{"formula": "wurtzite BeO", "sg": "P63mc", "case": "Mg on Be's site, charge -2", "xc": "DFT-PBEsol", "nearest-neighbor Mg–O distance (2 O atoms) [Å]": 1.84, "k_stretch(Mg–O) for the 2 nearest O atoms [eV/Å²]": 13.7, "interatomic distance r(Mg–O) to the 3rd closest O atom [Å]": 1.88, "Mg–O stretching force constant for the 3rd nearest O atom [eV/Å²]": 10.4, "Mg–O distance (4th nearest O atom) [Å]": 1.91, "bond-stretching force constant k between Mg and its 4th closest O atom [eV/Å²]": 8.6}
{"formula": "cubic indium oxide", "case": "interstitial magnesium, charge +2", "xc": "DFT-r2SCAN", "nearest-neighbor Mg–O distance (3 O atoms) [Å]": 2.08, "k_stretch(Mg–O) for the 3 nearest O atoms [eV/Å²]": 2.1, "magnesium–oxygen separation for the 4th to 6th closest neighbouring oxygen atoms [Å]": 2.21, "k_stretch(Mg–O) for the 4th–6th nearest O [eV/Å²]": -0.3, "distance between Mg and its nearest In neighbour [Å]": 2.64, "radial force constant of the shortest Mg–In pair [eV/Å²]": 5.9}
{"formula": "monoclinic zirconia", "case": "magnesium incorporated on the zirconium sublattice, charge -2", "xc": "DFT-PBEsol", "distance between Mg and its nearest O neighbour [Å]": 2.03, "radial force constant of the shortest Mg–O pair [eV/Å²]": 3.0, "distance between Mg and its 2nd closest neighboring O atom [Å]": 2.09, "bond-stretching force constant between magnesium and its 2nd closest oxygen atom [eV/Å²]": 1.4, "interatomic distance r(Mg–O) to the 3rd closest O atom [Å]": 2.15, "Mg–O stretching force constant for the 3rd nearest O atom [eV/Å²]": 0.6}
{"formula": "rutile SnO2", "sg": "P42/mnm", "case": "Mg on Sn's site, charge -2", "xc": "DFT-PBEsol", "nearest-neighbor Mg–O distance (2 O atoms) [Å]": 2.08, "k_stretch(Mg–O) for the 2 nearest O atoms [eV/Å²]": 2.4, "Mg–O distance (3rd to 6th nearest O atoms) [Å]": 2.09, "Mg–O stretching force constant for the 3rd to 6th nearest O atoms [eV/Å²]": 2.1}